Computed values

When the band of the O-H stretch of weakly hydrogen-bonded OH bonded to Si (the higher in wavenumber of 2 such; 2 modes per cell) at the reacting site before the step O-H* + Ru(EtCp)(dmpd) → O-Ru(EtCp)* + Hdmpd (dmpd = 2,4-dimethylpentadienyl) on hydroxylated α-cristobalite SiO2(101) (single silanols, 4.9 OH/nm²) (1.6 nm² surface cell) is calculated with r2SCAN+rVV10 (remark: such values missed their lab check in r2SCAN+rVV10), the intensity-weighted ⟨ν̃_harm⟩ is 3773 cm⁻¹ and the ω_harm (D in place of H) is 2747 cm⁻¹.
When the band of the C-C stretch of CH bonded to two C (mixed with the bend of CH bonded to two C; the highest in wavenumber of 3 such; 2 modes per cell) at the reacting site after the step O-H* + SiPh(OMe)3 → O-SiPh(OMe)2* + MeOH on hydroxyl-terminated α-Al2O3(0001) (15.3 μ-OH/nm²) (1.4 nm² surface cell) is calculated with r2SCAN+rVV10 (remark: such values missed their lab check in r2SCAN+rVV10; the product may have lower forms), the intensity-weighted ⟨ν̃_harm⟩ is 1620 cm⁻¹ and the ω_harm (D in place of H) is 1581 cm⁻¹.
We ran r2SCAN+rVV10 on the band of the antisymmetric Si-H stretch of SiH2 bonded to two O (one mode per cell) at the reacting site after the step O-SiH3* + H2O → O-SiH2(OH)* + H2 (earlier: SiH3(NiPr2) binds at O-H and loses NiPr2 as HNiPr2) on amorphous InGaZnO4 with 6.9 OH per nm² (1.2 nm² cell) (remark: such values missed their lab check in r2SCAN+rVV10; one small patch, and a learned potential made the glass; the product may have lower forms) and found that its harmonic wavenumber is 2117 cm⁻¹, its fundamental frequency in the Morse oscillator model is 2039 cm⁻¹ and its ω_harm (D in place of H) is 1524 cm⁻¹.
We ran r²SCAN on the Si–Nb complex (Si(Hf)–Nb(Hf)) in monoclinic HfO2 in P21/c (charge 0, C1 symmetry, local vibrational mode: the 2nd highest of 2, mainly a stretch of O-Si) (remark: its lab check passed, but had no case like this; may lie within the host's longitudinal optical band) and found that its harmonic wavenumber is 866 cm⁻¹, its harmonic frequency with the defect's ²⁸Si replaced by ³⁰Si is 859 cm⁻¹ and its harmonic LVM frequency with one ¹⁶O located 1.66 Å from the defect Si replaced by ¹⁸O is 839 cm⁻¹.
When the band of the wag of CH2 bonded to C and three Ru (2 modes per cell) at the reacting site after the step ZnEt* → Zn* + Et* (earlier: ZnEt2 dissociates at its bond to Et) on clean Ru(0001) (1.0 nm² surface cell) is calculated with r2SCAN+rVV10 (remark: such values missed their lab check in r2SCAN+rVV10; the product may have lower forms), the intensity-weighted ⟨ν̃_harm⟩ is 1384 cm⁻¹ and the ω_harm (D in place of H) is 1046 cm⁻¹.
When the band of the rock of NH2 bonded to Si (4 modes per cell) at the reacting site before the step N-H* + Hf(NMe2)4 → N-Hf(NMe2)3* + HNMe2 on β-Si3N4(10-10) with 4.5 NH2/nm² and 4.5 NH/nm² (1.3 nm² surface cell) is calculated with r2SCAN+rVV10 (remark: such values missed their lab check in r2SCAN+rVV10), the intensity-weighted ⟨ν̃_harm⟩ is 937 cm⁻¹ and the ω_harm (D in place of H) is 734 cm⁻¹.
When the band of the umbrella of CH3 bonded to Ge (one mode per cell) at the reacting site after the step GeH3CH3(g) → GeH2CH3* + H* (at the two atoms of one dimer (bare Si and bare Si)) on silicon (001) (clean, 2x1 reconstruction) (2.4 nm² surface cell) is calculated with GGA-PBEsol (remark: the product may have lower forms), the harmonic wavenumber is 1195 cm⁻¹.
When the O–Cl complex (O(i)–Cl(C)) in 4H-SiC (4H polytype, charge 0, Cs symmetry, local vibrational mode: the only one found about its light atoms) is calculated with HSE06 at r2SCAN's lattice, the harmonic wavenumber is 1054 cm⁻¹.
We ran r²SCAN on B on Ga's site next to Sc on Ga's site in wurtzite GaN in P63mc (charge +1, Cs symmetry, local vibrational mode: the 3rd highest of 8, mostly of atoms other than the defect's B) and found that its harmonic wavenumber is 833 cm⁻¹ and its harmonic vibrational frequency with the defect's ¹¹B replaced by ¹⁰B is 834 cm⁻¹.
We ran rev-vdW-DF2 on the band of the Si-O stretch of O bonded to three Mo and Si (mixed with the symmetric Mo-O stretch of O bonded to three Mo and Si; one mode per cell) at the reacting site after the step SiMe3(NMe2) → SiMe3* + NMe2* on Mo(110) with a (2×1) half-layer of O in threefold hollows (1.1 nm² surface cell) (remark: such values missed their lab check in r2SCAN+rVV10; the product may have lower forms) and found that its harmonic wavenumber is 720 cm⁻¹.
We ran r²SCAN on Si on Hf's site next to W on Hf's site in HfZrO4 in Pc (polar orthorhombic phase, Hf and Zr in alternate (001) planes, charge +2, C1 symmetry, local vibrational mode: the 2nd highest of 3 found about its light atoms, mainly a stretch of O-Si) (remark: its lab check passed, but had no case like this) and found that its harmonic wavenumber is 877 cm⁻¹, its harmonic vibrational frequency (96-site supercell, single k-point) is 902 cm⁻¹, its harmonic frequency with the defect's ²⁸Si replaced by ³⁰Si is 870 cm⁻¹ and its harmonic LVM frequency with one ¹⁶O located 1.65 Å from the defect Si replaced by ¹⁸O is 849 cm⁻¹.